A (110) slab of SrCaSn [F-43m, No. 216] (10.9 Å thick film) was studied in r²SCAN, where its VBM depth below vacuum equals 3.30 eV. Within LDA, neutral interstitial gallium in In2GaAl5N8 [Cm, No. 8] (32-atom host supercell, chemical potentials taken from the elemental phases) (remark: doubtful: it includes the strain energy of another functional's geometry) is found to have a formation energy E_f of 6.89 eV.